Crystal & Space group & Method & Remark & Average electron effective mass [m0] \\
\hline
Pb$_{6}$S$_{3}$SeTe$_{2}$ & #12 & DFT-LDA & doubtful & 0.12 \\